Computed values

## CrB-type tungsten monoboride
GGA-PBEsol results
ρ_calc: 15.75 g/cm³
electronic DOS g(EF): 0.41 per eV per atom
experiment: density 16 g/cm³ (β)

## BaAu₂GeS₄ (I222, #23)
r²SCAN results
theoretical Eg: 1.2 eV

## La₁₂Cu₁₁MnO₃₆ (P1̄, #2)
HSE results
atomic volume: 11 Å³/atom

## YbNiGe (Pnma, #62)
r²SCAN results
atomic volume: 17 Å³/atom

## Cu3Be2B3Te8 (P2221), interstitial H
r2SCAN+rVV10, against HSE06's band edges results
trap depth of the deepest defect level, relative to the nearest band edge: 0.27 eV
donor ionization energy: 1.60 eV
acceptor level position above Ev: 0.27 eV
defect formation energy of interstitial hydrogen in the +1 charge state for EF at the top of the valence band: 1.69 eV

## RbScO₂ (P6₃/mmc, #194)
HSE results
theoretical Eg: 5.1 eV

## BaCa₈La₂Y₂Hf₁₆Cu₆Te₁₃ (P4/mmm, #123)
r²SCAN results
enthalpy of formation: -1.0 eV per atom

## TlGd₄Al₃Ta₂O₁₆ (C2/c, #15)
r2SCAN+rVV10 results
remark: the magnetic order is undecided
largest local moment: 6.86 μB
μ0M: 0.00 T
energy by which FM order is favored over the best competing order: -2 meV per magnetic atom

## SrFeGe₂ (P2₁/m, #11)
r²SCAN results
total magnetic moment per atom: 0.0 Bohr magnetons per atom

## Pd₅Tl (Pmm2, #25)
r²SCAN results
shear modulus: 36 GPa
E-modulus: 101 GPa

## cubic strontium tin oxide (Pm3̄m, #221)
r²SCAN results
shear modulus: 102 GPa
E-modulus: 254 GPa

## Ti₄Ru₃ (R3̄, #148)
r²SCAN results
enthalpy of formation: -0.7 eV per atom